Calculated properties

compound, symmetry, system, method, remark, conduction band minimum below the vacuum level [eV]
(100)-oriented tetragonal ScGeTaO6 surface, "P4_2nm, tetragonal", 7.0 Å slab, GAM, -, 4.6
ZnWO4, P21/c, "(001) surface, 7.7 Å film", r2SCAN meta-GGA, -, 4.9
Ca2CdBi2, Cmc21, "(100) surface, 4.7 Å film", HSE06 hybrid DFT, -, 3.6
Ga5P2Sb3, Imm2, "(100) surface, 6.2 Å film", r²SCAN-L, -, 4.6
KZrSe2F, P21/m, "(010) surface, 5.7 Å film", GGA-PBEsol, -, 4.0
NbOBr2, -, sheet, mTASK, -, 4.3
copper gallium telluride (CuGaTe2), -, "(110) film, about 8 Å thick, with sulfur in place of the outermost tellurium", GGA-PBEsol, -, 4.1
monoclinic cadmium stannate (Cd2SnO4), "C2/m, monoclinic", "(010) surface, 8.2 Å slab", GGA-PBEsol, -, 5.1
(10-10)-oriented trigonal Cd6SSe5 surface, "P31m, trigonal", 6.4 Å slab, r2SCAN meta-GGA, -, 3.9
(001)-oriented cubic TaTlF6 surface, "Fm-3m, cubic", 9.4 Å slab, GGA-PBEsol, -, 3.0
arsenic telluride (As2Te3), -, sheet, DFT-LDA, -, 4.5
tetragonal lithium oxide (Li2O), "P4_2/mnm, tetragonal", "(001) surface, 9.2 Å slab", rev-vdW-DF2, -, 2.1
(100)-oriented orthorhombic AuRbS2 surface, "Cmcm, orthorhombic", 5.7 Å slab, HSE06 hybrid DFT, -, 2.5
MgTe, P42/mnm, "(100) surface, 15.5 Å film", GGA-PBEsol, -, 3.8
Cs2PdSb2, Cmcm, "(010) surface, 15.1 Å film", LAK, "doubtful: the k-points may have missed a band edge, or a crossing of bands", 1.3
CuAlSSe, Cc, "(010) surface, 3.8 Å film", r2SCAN meta-GGA, -, 3.1
(11-20)-oriented rhombohedral Al2B2P3Sb surface, "R3m, rhombohedral", 3.7 Å slab, HSE06 hybrid DFT, -, 4.1
(100)-oriented tetragonal Be2SrN2 surface, "I4/mcm, tetragonal", 11.2 Å slab, revTPSS, -, 2.9
(100)-oriented monoclinic MnBaAs2O8 surface, "C2/m, monoclinic", 12.1 Å slab, HSE06 hybrid DFT, not the ground state, 5.4
triclinic CoSb2O3Br2, "P-1, triclinic", "sheet, 2-layer slab", rVV10, not the ground state, 4.6
orthorhombic cesium tin fluoride (CsSnF3), "Pnma, orthorhombic", "(010) surface, 6.8 Å slab", r2SCAN meta-GGA, -, 1.6
(010)-oriented monoclinic ordered GaP0.5Sb0.5 surface, "Cm, monoclinic", 4.1 Å slab, HSE06 hybrid DFT, -, 3.5
(110)-oriented tetragonal ordered Cs0.2Rb0.8Br surface, "I4/mmm, tetragonal", 13.9 Å slab, optB88-vdW, -, 1.9
ZrHf2S4Se2, -, "substitutional vanadium impurity at the zirconium site in a sheet, 1 out of 4", r²SCAN+rVV10, -, 6.0
trigonal GaHgTeI, "P3m1, trigonal", "sheet, 2-layer slab", rVV10, doubtful, 4.3
Na2ZnPH, P21/m, "(010) surface, 9.9 Å film", r²SCAN+D3(BJ)-ATM, -, 2.1
(11-20)-oriented trigonal CdPb2STe2 surface, "P-3m1, trigonal", 6.5 Å slab, HSEsol, -, 4.0
(001)-oriented orthorhombic AlBiO3 surface, "Pcca, orthorhombic", 14.7 Å slab, DFT-LDA, -, 4.0
(010)-oriented monoclinic Sc2Sr2O5 surface, "C2/m, monoclinic", 4.1 Å slab, r2SCAN meta-GGA, -, 1.2
(10-10)-oriented rhombohedral K2HF surface, "R-3m, rhombohedral", 6.7 Å slab, WC, -, 1.5
(100)-oriented tetragonal ordered In0.5Ga0.25Al0.25Te surface, "I-42m, tetragonal", 4.1 Å slab, HSE06 hybrid DFT, -, 4.5
(001)-oriented inverse perovskite Ba3SiO surface, -, 7.4 Å slab, GGA-PBEsol, -, 1.6